Sn2HfZrO6 (P4/mmm) / DFT-PBEsol / density: 7.200 g/cm³ / mean distance to the nearest neighbour: 2.220 Å / lattice constant a: 4.112 Å / lattice constant c: 8.227 Å / mean distance from the Sn site to its 12 nearest neighbours: 2.908 Å
OsIrSe4 (P2/m, no. 10) / rVV10 / density: 9.109 g/cm³ / mean distance to the nearest neighbour: 2.533 Å / lattice constant a: 5.311 Å / lattice constant b: 3.694 Å / lattice constant c: 6.489 Å / β of the conventional cell: 90.04 °
Zr4S3Se5 (P3m1, no. 156) / rev-vdW-DF2 / density: 4.914 g/cm³ / mean distance to the nearest neighbour: 2.630 Å / lattice constant a: 3.723 Å / lattice constant c: 24.09 Å / mean distance from the Zr site to its 6 nearest neighbours: 2.648 Å
ZnPbSSe (R3m, no. 160) / DFT-PBEsol / density: 7.261 g/cm³ / mean distance to the nearest neighbour: 2.661 Å / lattice constant a: 3.887 Å / lattice constant c: 20.11 Å / mean distance from the Zn site to its 6 nearest neighbours: 2.645 Å
MgCuPI (P4/mmm, no. 123) / DFT-PBE / density: 4.851 g/cm³ / mean distance to the nearest neighbour: 2.741 Å / lattice constant a: 3.877 Å / lattice constant c: 5.596 Å / mean distance from the I site to its 6 nearest neighbours: 2.760 Å
Be12Co (I4/mmm, no. 139) / DFT-PBEsol / density: 2.683 g/cm³ / mean distance to the nearest neighbour: 2.116 Å / lattice constant a: 7.129 Å / lattice constant c: 4.070 Å / mean distance from the Co site to its 20 nearest neighbours: 2.594 Å [measured: density = 2.493 g/cm³ (X-ray density), a = 7.237, c = 4.249 Å (ThMn12 type)]
HfMoSeTe3 (P3m1, no. 156) / rev-vdW-DF2 / density: 7.758 g/cm³ / mean distance to the nearest neighbour: 2.742 Å / lattice constant a: 3.644 Å / lattice constant c: 13.70 Å / mean distance from the Hf site to its 6 nearest neighbours: 2.771 Å
InLuO3 (R32, no. 155) / DFT-PBE / density: 8.169 g/cm³ / mean distance to the nearest neighbour: 2.182 Å / lattice constant a: 5.618 Å / lattice constant c: 15.07 Å / mean distance from the In site to its 6 nearest neighbours: 2.238 Å [measured: InLuO3 (P63cm): density = 8.3 g/cm³]
Hg2SSe (P4/mmm, no. 123) / DFT-PBEsol / density: 9.797 g/cm³ / mean distance to the nearest neighbour: 2.772 Å / lattice constant a: 3.920 Å / lattice constant c: 5.649 Å / mean distance from the Hg site to its 6 nearest neighbours: 2.790 Å
Co9Rh (Amm2) / DFT-PBE / density: 9.323 g/cm³ / mean distance to the nearest neighbour: 2.474 Å / lattice constant a: 4.076 Å / lattice constant b: 12.65 Å / lattice constant c: 4.375 Å / mean distance from the Rh site to its 12 nearest neighbours: 2.547 Å
Cd3Ag2Cu7 (P-4m2) / DFT-PBEsol / density: 9.733 g/cm³ / mean distance to the nearest neighbour: 2.661 Å / lattice constant a: 3.811 Å / lattice constant c: 11.72 Å / mean distance from the Cd site to its 12 nearest neighbours: 2.718 Å
TaWN2 (Pmm2, no. 25) / DFT-PBE / density: 15.32 g/cm³ / mean distance to the nearest neighbour: 2.217 Å / lattice constant a: 2.893 Å / lattice constant b: 2.916 Å / lattice constant c: 5.048 Å / mean distance from the W site to its 6 nearest neighbours: 2.216 Å
YScSi (I4/mmm, no. 139) / DFT-PBE / density: 3.922 g/cm³ / mean distance to the nearest neighbour: 2.927 Å / lattice constant a: 4.221 Å / lattice constant c: 15.39 Å / mean distance from the Si site to its 9 nearest neighbours: 2.985 Å
PbH2 (Pnma) / DFT-PBEsol / density: 7.448 g/cm³ / mean distance to the nearest neighbour: 1.986 Å / lattice constant a: 5.217 Å / lattice constant b: 4.131 Å / lattice constant c: 8.658 Å / mean distance from the Pb site to its 9 nearest neighbours: 2.722 Å
Pt4Ge3 (C2/m, no. 12) / DFT-PBE / density: 13.45 g/cm³ / mean distance to the nearest neighbour: 2.454 Å / lattice constant a: 11.49 Å / lattice constant b: 3.776 Å / lattice constant c: 5.753 Å / β of the conventional cell: 98.99 °
In3GaSbAs3 (Pm, no. 6) / DFT-PBE / density: 5.311 g/cm³ / mean distance to the nearest neighbour: 2.626 Å / lattice constant a: 7.176 Å / lattice constant b: 4.366 Å / lattice constant c: 7.591 Å / β of the conventional cell: 90.01 °